Simulation summary

Crystal, Case, Functional, Remark, log10(R_Ru(0001)/R_SiOCH) for uptake at 150 °C
"bare Ru(0001) surface versus a methylated amorphous SiO2 surface used to model SiOCH, with 2.8 Si-CH3 and 1.4 OH per nm²", "initial uptake of tricarbonyl(2,3-dimethylbutadiene)ruthenium after the inhibitor acetylacetone (enol) (100 Pa; a full layer wherever it stays), precursor at 10 Pa", transition-state theory on r2SCAN+rVV10 (no better than guessing on published processes), "this method missed its lab check on sticking probabilities; first steps on ideal surfaces, not a film's selectivity; one patch of a glass that a learned potential made; the slab may have a lower form; this approach missed its lab check on selectivity; uptake on Ru(0001) may be too high; uptake on SiOCH may be too low", -5.8